First-principles data

When Hf6Ni7Al16 (Fm-3m, cubic) is calculated with r2SCAN, the G-modulus is 106 GPa and the E is 256 GPa.
When the (10-11) surface of NbAl2 (P6_3/mmc, hexagonal) is calculated with r2SCAN, the workfunction is 4.2 eV.
We ran r2SCAN+rVV10 on the (310) surface of Tl2ZnSnTe4 (I-42m, tetragonal) and found that its E_surf is 0.4 J m-2.
When the (111) surface of Nb6PtCu (Pm-3, cubic) is calculated with r2SCAN, the workfunction is 3.9 eV.
When Cu2MoBr6 (R-3) is calculated with r2SCAN+D4, the largest local moment is 1.82 Bohr magnetons, the saturation magnetization is 0.10 T, the magnitude of the spin polarisation P at the Fermi energy is 100 % and the energy of the lowest non-ferromagnetic order relative to the ferromagnetic state is 12 meV per magnetic atom.
When 1T-hafnium(IV) sulfide (start: r²SCAN) is calculated with GW (G0W0 from r2SCAN), the computed band gap is 2.1 eV. As measured, it has a band gap of 1.9 eV.
We ran r2SCAN+rVV10 on the (110) surface of Tl2CdSnTe4 (I-42m, tetragonal) and found that its E_surf is 0.3 J m-2.
We ran r2SCAN on SrAl2Se4 (Cccm, orthorhombic) and found that its formation energy per atom is -1.5 eV/atom.
When CuGa5Se8 (P-42m) is calculated with r2SCAN, the volume per atom is 24 Å³ per atom.
We ran r2SCAN on the (114) surface of Y3Pt4Si4 (Immm, orthorhombic) and found that its E_surf is 1.3 J m-2.
We ran r2SCAN+rVV10 on the point defect N_i in MgZn2Te3 (Cc, monoclinic) and found that its Eb of one added N atom is -2.75 eV, its volume change on inserting one N atom is 8.1 Å³ and its change in total magnetization of the cell upon insertion of one N atom is 1 Bohr magnetons.
When CeHf2N4 (Cmcm, orthorhombic) is calculated with r2SCAN, the volume per atom is 13 Å³ per atom.
When Pd2Cu13 (P-1, triclinic) is calculated with r2SCAN, the formation energy per atom is 0.0 eV/atom.
We ran HSE06+D3 on GaAlSbAs (R3m) and found that its volume per atom is 25 Å³ per atom.
When disodium tin trioxide (Cmcm, orthorhombic) (treated as non-magnetic) is calculated with r2SCAN+rVV10, the volume per atom is 14 Å³ per atom.
When the (001) surface of C11b niobium disilicide is calculated with r2SCAN, the E_surf is 1.7 J m-2.
When VSe2I2 (C2/m, monoclinic) is calculated with r2SCAN+D4, the net magnetization is 0.0 μ_B/atom.
When the (101) surface of MnTe2 (Pnnm) (slab: large) is calculated with r2SCAN, the r²SCAN adsorption energy of H is 0.71 eV, the r²SCAN adsorption energy of N is 2.39 eV and the E_ads(H) − E_ads(N) (r2SCAN) is -1.683 eV.
When Ba2BiNbO6 (R-3, rhombohedral) is calculated with DD-r2SCANH with spin-orbit coupling, the minimum direct energy gap less the fundamental gap with the dielectric-dependent hybrid DD-r²SCANH is 0.03 eV.
We ran the study of a defect (r2SCAN, against HSE06's band edges) on the point defect Sc_Si in Ga3SiCN3 (Pm, monoclinic) and found that its defect formation energy at mid-gap under the most favorable growth conditions is 3.18 eV.
We ran HSE06 on ZnFeCrO4 (Imma, orthorhombic) and found that its computed band gap is 2.6 eV.
We ran HSE06 on HgZnGe2As4 (I-4, tetragonal) and found that its computed band gap is 0.4 eV.
When Er2OsCd (P4/mmm, tetragonal) is calculated with r2SCAN+rVV10, the elongation of the Wulff shape is 1, the flatness of the equilibrium crystal habit is 1.369, the proportion of the equilibrium particle surface occupied by the dominant facet type is 23 %, the average surface energy of the equilibrium crystal shape is 1.53 J m-2, the 5 nm particle formation energy is -0.153 eV/atom and the particle sphericity from the Wulff construction is 0.95.
We ran a hydrogen-like model (on r2SCAN's band mass) on the point defect Ti_Bi in bismuth oxysulphide (Pnnm, orthorhombic) (remark: a hydrogen-like estimate) and found that its position of the defect's donor level below E_CBM is 0.00 eV.